Simulation summary

When In3AlN2Sb2 (Pmm2) (-0.8% uniaxial strain along [010]) is calculated with PBEsol, the density of states within about 0.2 eV of the Fermi level is 0.361 states/eV per atom, the energy relative to the unstrained cell is 0.381 meV/atom and the uniaxial stress, positive in tension is -0.515 GPa.
When L12 PtPd3 (Pm-3m) (on the lattice of MnPd3) is calculated with r2SCAN, the density of states within about 0.2 eV of the Fermi level is 1.821 states/eV per atom and the mean Fermi velocity is 2.786 10⁵ m/s.
We ran PBE on MoNbS<sub>4</sub> (#187) (+1.5% biaxial strain parallel to (0001)) and found that its density of states within about 0.2 eV of the Fermi level is 0.441 states/eV per atom.
We ran WC on B2 CuPd (Pm-3m) (remark: doubtful) and found that its density of states within about 0.2 eV of the Fermi level is 0.679 states/eV per atom.
We ran r2SCAN on AlAu<sub>2</sub>Mn (#225) and found that its density of states within about 0.2 eV of the Fermi level is 0.351 states/eV per atom, its mean Fermi velocity is 9.412 10⁵ m/s, its spin polarisation near the Fermi level is -29.98 % and its largest spin moment on one atom is 3.973 μB.
When Ag<sub>3</sub>Ni (#123) is calculated with PW91 (remark: doubtful), the density of states within about 0.2 eV of the Fermi level is 0.552 states/eV per atom.
We ran LDA on Ru<sub>2</sub>CaPbO<sub>6</sub> (#121) and found that its density of states within about 0.2 eV of the Fermi level is 0.794 states/eV per atom, its spin polarisation near the Fermi level is -24.90 % and its largest spin moment on one atom is 0.753 μB.
We ran r2SCAN on SbO<sub>2</sub>Br (#123) (remark: doubtful) and found that its density of states within about 0.2 eV of the Fermi level is 0.325 states/eV per atom.
When NiSi<sub>2</sub> (#225) (-1% uniaxial strain parallel to [110]) is calculated with LDA, the density of states within about 0.2 eV of the Fermi level is 0.294 states/eV per atom and the mean Fermi velocity is 6.689 10⁵ m/s.
We ran r2SCAN on IrMoSi (#216) and found that its density of states within about 0.2 eV of the Fermi level is 0.733 states/eV per atom and its mean Fermi velocity is 3.828 10⁵ m/s.
We ran PBEsol on PbBi<sub>2</sub>Ca (#123) (+1% uniaxial strain parallel to [100]) and found that its density of states within about 0.2 eV of the Fermi level is 0.592 states/eV per atom, its mean Fermi velocity is 6.830 10⁵ m/s, its energy relative to the unstrained cell is 0.088 meV/atom and its uniaxial stress, positive in tension is 0.161 GPa.
We ran PBE on Ti3InN4 (Pm-3m) and found that its density of states within about 0.2 eV of the Fermi level is 0.481 states/eV per atom, its shear modulus (Hill average) is 139.0 GPa, its Young's modulus (Hill average) is 349.0 GPa, its elastic constant C11 is 425.6 GPa, its elastic constant C12 is 143.4 GPa and its elastic constant C44 is 137.7 GPa.